{"formula": "substitutional germanium (Ge_Si) near the interface in an amorphous SiO2-on-InGaZnO4 stack, both layers amorphous", "case": "distance to interface 2 = 5.7 Å, in a-SiO2, O coordination number 4", "xc": "HSE06", "remark": "one site in one model", "net spin magnetic moment in charge state 0 [μ_B]": 0.00, "distance from the Ge atom to its nearest bonded neighbor, O, in the 0 charge state [Å]": 1.711, "IAO partial charge on Ge (charge state 0) [e]": 1.71}
{"formula": "Ge(100)(2×1) with two F atoms per dimer (one on each Ge)", "case": "etch step (*Ge)2(*GeF)GeF + H2O(g) → (*Ge)2(*GeF)Ge(OH) + HF(g) (H2O replacing F), in-plane cell area of 1.28 nm²", "xc": "HSE06-D3(BJ)//r²SCAN+rVV10 with a ωB97M-V cluster correction", "remark": "r2SCAN+rVV10 missed its lab check on barriers", "forward barrier from the adsorbed state [eV]": 0.78, "relative TS energy (separated reactants = 0) [eV]": 0.11, "Ea,rev (from adsorbed products) [eV]": 0.51, "effective barrier (largest energy rise from an earlier to a later state along the pathway, including desorption) [eV]": 0.82}
{"formula": "gaseous V(iPr)Cl3", "case": "name: trichloro(isopropyl)vanadium", "xc": "G0W0@ωB97X-D3(BJ)//ωB97X-D3(BJ)", "remark": "not checked against measurements", "binding energy of occupied level 25 counted down from the HOMO, degenerate levels counted once [eV]": 25.3}
{"formula": "the aqueous cleavage of the Si-Si bond of SiH(SiH3)F-SiH3 (a cluster model of silicon) by acid hydrolysis with H3O⁺", "case": "3 further explicit waters, etchant at 1 mol/L, associative path", "xc": "B3LYP-D4/C-PCM", "remark": "this method missed its lab check; probably too high, as the hydronium must stay beside the bond", "Gibbs energy change at 25 °C on going from the structure at the foot of the ωB97M-V barrier to the one at its top [kJ mol⁻¹]": 173.2}